We ran r²SCAN+D3(BJ) on AlTe (aluminum monotelluride) (C2/m, No. 12) and found that its volume is 31 Å³/atom.